Calculated properties

Compound, Case, Method, Remark, Result
second transition state in the aqueous cleavage of the Ge-Si bond of GeH2(SiH3)-SiH3 (a cluster model of SiGe) by F⁻ with NH4⁺, "3 further explicit waters, etchant at 1 mol/L, its parts already together, direct path with no adduct; at this point: H transfer", B3LYP-D4/C-PCM, -, Ge–Si_LG distance (LG: leaving group) 4.377 Å; magnitude of the imaginary wavenumber 981 cm⁻¹
the intermediate in the aqueous oxidation of the Ge-Si bond of Ge(SiH3)2F-SiH3 (a cluster model of SiGe) by H2O2, "3 further explicit waters, etchant at 1 mol/L, multistep oxidation; at this point: with the bond whole", B3LYP-D4/C-PCM, -, Ge–Si_LG distance (LG: leaving group) 2.418 Å
transition state in the aqueous cleavage of the Ge-Si bond of Ge(SiH3)2(OH)-SiH3 (a cluster model of SiGe) by HF2⁻, "3 further explicit waters, etchant at 1 mol/L, direct path with no adduct; at this point: Ge-F forms, Ge-Si breaks and 2 H transfers", B3LYP-D4/C-PCM, a structure keeps a stray imaginary mode, Ge–Si_LG distance (LG: leaving group) 3.551 Å; magnitude of the imaginary wavenumber 50 cm⁻¹; length of the forming Ge–F bond 1.858 Å; angle between the incoming and leaving groups at the reaction center 171 degrees
third transition state in the aqueous oxidation of the Ge-Si bond of Ge(OH)3-SiH3 (a cluster model of SiGe) by peracetic acid, "3 further explicit waters, etchant at 1 mol/L, multistep oxidation; at this point: Ge-Si breaks", B3LYP-D4/C-PCM, -, Ge–Si_LG distance (LG: leaving group) 2.542 Å; magnitude of the imaginary wavenumber 141 cm⁻¹
second transition state in the aqueous cleavage of the Ge-Si bond of Ge(SiH3)(OH)2-SiH3 (a cluster model of SiGe) by two HF, "3 further explicit waters, etchant at 1 mol/L, its parts already together, direct path with no adduct; at this point: 2 H transfers", B3LYP-D4/C-PCM, -, Ge–Si_LG distance (LG: leaving group) 4.180 Å; magnitude of the imaginary wavenumber 794 cm⁻¹
the first transition state in the aqueous cleavage of the Ge-Si bond of Ge(SiH3)(OH)2-SiH3 (a cluster model of SiGe) by HF with HCl, "3 further explicit waters, etchant at 1 mol/L, its parts already together, associative path; at this point: Ge-F forms and H transfer", B3LYP-D4/C-PCM, -, Ge–Si_LG distance (LG: leaving group) 2.385 Å; magnitude of the imaginary wavenumber 125 cm⁻¹; length of the forming Ge–F bond 2.314 Å; angle between the incoming and leaving groups at the reaction center 82 degrees
first transition state in the aqueous oxidation of the Ge-Si bond of GeH(GeH3)2-SiH3 (a cluster model of SiGe) by H2O2, "3 further explicit waters, etchant at 1 mol/L, multistep oxidation; at this point: Si-O forms and 2 H transfers", B3LYP-D4/C-PCM, -, Ge–Si_LG distance (LG: leaving group) 2.419 Å; magnitude of the imaginary wavenumber 467 cm⁻¹
gaseous Ge(SiH3)2, name: bis(silyl)germanium, ωB97X-D3(BJ), -, distance from central Ge to ligand Si 2.412 Å; θ(Si–Ge–Si) 86 degrees
fifth transition state in the aqueous cleavage of the Ge-Si bond of Ge(SiH3)F2-SiH3 (a cluster model of SiGe) by HF2⁻, "3 further explicit waters, etchant at 1 mol/L, associative path; at this point: 2 H transfers", B3LYP-D4/C-PCM, -, Ge–Si_LG distance (LG: leaving group) 4.950 Å; magnitude of the imaginary wavenumber 593 cm⁻¹
second transition state in the aqueous cleavage of the Ge-Si bond of GeH2(SiH3)-SiH3 (a cluster model of SiGe) by OH⁻ with N(CH3)4⁺, "3 further explicit waters, etchant at 1 mol/L, its parts already together, direct path with no adduct; at this point: H transfer", B3LYP-D4/C-PCM, -, Ge–Si_LG distance (LG: leaving group) 4.157 Å; magnitude of the imaginary wavenumber 1215 cm⁻¹
first saddle point along the Ge–Si bond-breaking path for GeH(GeH3)(SiH3)-SiH3 (SiGe cluster model) + H2O in the aqueous phase, "3 further explicit waters, in pure water, direct path with no adduct; at this point: Ge-O forms and Ge-Si breaks", B3LYP-D4/C-PCM, -, Ge–Si_LG distance (LG: leaving group) 3.332 Å; magnitude of the imaginary wavenumber 169 cm⁻¹; length of the forming Ge–O bond 1.993 Å; angle between the incoming and leaving groups at the reaction center 153 degrees
second transition state in the aqueous oxidation of the Ge-Si bond of Ge(SiH3)2(OH)-SiH3 (a cluster model of SiGe) by peracetic acid, "3 further explicit waters, etchant at 1 mol/L, multistep oxidation; at this point: Ge-O forms, Ge-Si breaks and O-O breaks", B3LYP-D4/C-PCM, -, Ge–Si_LG distance (LG: leaving group) 2.487 Å; magnitude of the imaginary wavenumber 418 cm⁻¹; length of the forming Ge–O bond 2.696 Å; angle between the incoming and leaving groups at the reaction center 40 degrees
the second transition state in the aqueous cleavage of the Ge-Si bond of GeH3-SiH3 (a cluster model of SiGe) by OH⁻, "3 further explicit waters, etchant at 1 mol/L, direct path with no adduct; at this point: H transfer", B3LYP-D4/C-PCM, -, Ge–Si_LG distance (LG: leaving group) 4.162 Å; magnitude of the imaginary wavenumber 1190 cm⁻¹
transition state in the aqueous cleavage of the Ge-Si bond of GeHF2-SiH3 (a cluster model of SiGe) by HF, "3 further explicit waters, etchant at 1 mol/L, direct path with no adduct; at this point: Ge-F forms, Ge-Si breaks and 3 H transfers", B3LYP-D4/C-PCM, -, Ge–Si_LG distance (LG: leaving group) 2.646 Å; magnitude of the imaginary wavenumber 1192 cm⁻¹; length of the forming Ge–F bond 1.878 Å; angle between the incoming and leaving groups at the reaction center 82 degrees
intermediate 1 in the scission of the Ge-Si bond of SiGe (cluster model GeH2(OH)-SiH3) by the OH⁻ anion in an aqueous medium, "3 further explicit waters, etchant at 1 mol/L, associative path; at this point: adduct", B3LYP-D4/C-PCM, -, Ge–Si_LG distance (LG: leaving group) 2.394 Å
second intermediate in the aqueous cleavage of the Ge-Si bond of Ge(OH)3-SiH3 (a cluster model of SiGe) by F⁻, "3 further explicit waters, etchant at 1 mol/L, associative path; at this point: with the bond broken and a new group on the center", B3LYP-D4/C-PCM, -, Ge–Si_LG distance (LG: leaving group) 4.224 Å; new Ge–F bond length 1.763 Å; angle subtended at the central atom by the added group and the leaving group 151 degrees